According to RPBE, the Cu adatom on Al-terminated D513 Cu2Al3(0001) (surface reconstructed within the as-cleaved cell, lowest-energy structure found) (remark: not checked against measurements; this form of the face wouldn't be stable in equilibrium) has an effective formation energy (stoichiometric bulk reference, 300 °C) of -0.13 eV.

At the PBEsol level, the Si vacancy on Si-terminated CrB-type ScSi(110) (ideal cut, lowest-energy termination) (remark: not checked against measurements; this ideal face wouldn't be stable in equilibrium) shows an effective formation energy (stoichiometric bulk reference, 300 °C) of 0.35 eV.